Ir4Fe3W (C2/m, monoclinic) by r²SCAN → asymmetry parameter of the electric field gradient at W 0.47
La2AgAu2 (P4/mbm) by r²SCAN → zz component of the Au electric-field-gradient tensor in its principal axis system 19.1 ×10²¹ V/m², asymmetry parameter of the electric field gradient at Au 0.07, magnitude of the Au quadrupole coupling constant 252 MHz, frequency of the uppermost Au NQR line 126 MHz
AuIrSc2C (P4/mmm, tetragonal), 193Ir Mössbauer spectroscopy by r²SCAN → Ir Mössbauer ΔEQ -9.80 mm/s, zz component of the Ir electric-field-gradient tensor in its principal axis system -63.5 ×10²¹ V/m², asymmetry parameter of the electric field gradient at Ir 0.00
Ba2Pt4AuSn3 (P-4m2) by r²SCAN → asymmetry parameter of the electric field gradient at Ba 0.10, zz component of the Au electric-field-gradient tensor in its principal axis system 8.62 ×10²¹ V/m², asymmetry parameter of the electric field gradient at Au 0.00
AuO(OH) (P-1) by r²SCAN → zz component of the H electric-field-gradient tensor in its principal axis system 0.92 ×10²¹ V/m², asymmetry parameter of the electric field gradient at H 0.21, magnitude of the H quadrupole coupling constant 0.064 MHz, frequency of the uppermost H NQR line 0.051 MHz
IrBa6S2I3 (C2/m, monoclinic) by r²SCAN+rVV10 → centre of gravity of the occupied Ba 5p states with respect to the top of the valence band -14.53 eV, centre of gravity of the occupied Ir 5d states with respect to the top of the valence band -2.15 eV, centre of gravity of the occupied S 3p states with respect to the top of the valence band -3.85 eV
ZnAu2Sr5 (I4/mcm, tetragonal) by r²SCAN → zz component of the Au electric-field-gradient tensor in its principal axis system -10.1 ×10²¹ V/m², asymmetry parameter of the electric field gradient at Au 0.04, magnitude of the Au quadrupole coupling constant 134 MHz, frequency of the uppermost Au NQR line 66.9 MHz, zz component of the Zn electric-field-gradient tensor in its principal axis system -0.40 ×10²¹ V/m², magnitude of the Zn quadrupole coupling constant 1.19 MHz
BiSrTeO6 (P-31c, trigonal) by r²SCAN → Te 5p orbital occupancy per atom 1.2, centre of gravity of the occupied Te 5p states with respect to the top of the valence band -6.17 eV, O 2p orbital occupancy per atom 5.0, centre of gravity of the occupied O 2p states with respect to the top of the valence band -3.29 eV
lithium orthoantimonate (Li3SbO4) (P2/c, monoclinic), O_i center, in the growth that favours it most by r²SCAN with HSE06 band edges (remark: further charges may be stable) → E_form at the VBM (q = +1) 1.24 eV
RhCaO3 (Cmcm, orthorhombic) by PBEsol → spin-resolved e-ph coupling parameter λ (minority spin) 0.67, transport EPC parameter in the minority spin channel 0.67
Na3AgO2(001) on BiOF(001) by r²SCAN+rVV10 with HSE06 band edges (remark: this method missed its lab check) → conduction band offset ΔEc (positive if lower in the substrate) 2.20 eV
MoS2Cl3 (P21/c, monoclinic) by r²SCAN+U+rVV10 → valence-band separation Ev1 − Ev2 within the VBM spin channel 0.00 eV
BaMgAuSn2 (I-4m2) by r²SCAN → zz component of the Au electric-field-gradient tensor in its principal axis system -4.81 ×10²¹ V/m², asymmetry parameter of the electric field gradient at Au 0.00, magnitude of the Au quadrupole coupling constant 63.6 MHz, frequency of the uppermost Au NQR line 31.8 MHz
Al2O3/GaP interface by r²SCAN (remark: a learned potential made the glass; this method failed its lab check) → gate dielectric density 3.015 g/cm^3, high-frequency dielectric constant of the insulator 2.713
IrCoCrV (Pmmm, orthorhombic) by r²SCAN → asymmetry parameter of the electric field gradient at Co 0.01
lanthanum orthotellurate (La2TeO6) (P212121, orthorhombic), electrons as charge carriers by r²SCAN with spin–orbit coupling → Seebeck coefficient α for a doping density of 1e+21/cm³ at room temperature -17 uV/K
PdNa2S2 (Cmc21, orthorhombic) by r²SCAN → effective mass of the hole polaron 3.3 m₀
Cu2GeO3 (Cc, monoclinic), p-type conduction by HSE06 with spin–orbit coupling → Seebeck coefficient α for a doping density of 1e+18/cm³ at room temperature 699 uV/K, Seebeck coefficient α for a doping density of 1e+19/cm³ at room temperature 500 uV/K, Seebeck coefficient α for a doping density of 1e+20/cm³ at room temperature 302 uV/K, Seebeck coefficient α for a doping density of 1e+21/cm³ at room temperature 112 uV/K
BiNd3Tl4S8 (R-3m, rhombohedral) by r²SCAN+rVV10 → energy separation between the two highest valence bands 0.61 eV
C14H10CdN6S2 (P-1, triclinic) by r²SCAN+rVV10 shifted to the HSE06 gap → V-number 6.9
CaCrMnC2 (I-4m2) by r²SCAN → Néel temperature 507 K
Bi4Te3S3 (R3m) by HSE06 with spin–orbit coupling → undoped electrical conductivity over relaxation time along the a axis at room temperature 0.65 ×10¹⁸ per Ω m s, undoped electrical conductivity over relaxation time along the a axis at 600 K 1.9 ×10¹⁸ per Ω m s, conductivity-to-relaxation-time ratio (undoped, c direction, 300 K) 0.25 ×10¹⁸ per Ω m s, conductivity-to-relaxation-time ratio (undoped, c direction, 600 K) 0.41 ×10¹⁸ per Ω m s, conductivity-to-relaxation-time ratio (undoped, c direction, 900 K) 0.48 ×10¹⁸ per Ω m s
Ga2PdBa8 (C2/m, monoclinic) by r²SCAN → magnitude of the Ga quadrupole coupling constant 17.6 MHz, frequency of the uppermost Ga NQR line 9.58 MHz
IrF4 (Cmce), 193Ir Mössbauer spectrum by r²SCAN+rVV10 → Ir Mössbauer ΔEQ 6.45 mm/s, zz component of the Ir electric-field-gradient tensor in its principal axis system 40.2 ×10²¹ V/m², asymmetry parameter of the electric field gradient at Ir 0.49